Computed values

| compound | case | theory | remark | ΔV (top vacuum − bottom vacuum) [mV] | rigid-layer shear mode frequency [1/cm] | layer-breathing mode (LBM) frequency for rigid layers [1/cm] |
|---|---|---|---|---|---|---|
| bilayer of GaSe-type Ga2SSe (S-Ga-Ga-Se from the bottom) on PtSe2 in AbC BaaB stacking | stacking listed bottom to top, anions in uppercase, layers strained to a common in-plane lattice constant | rev-vdW-DF2 | not checked against measurements | 312.9 | 15.5 | 25.9 |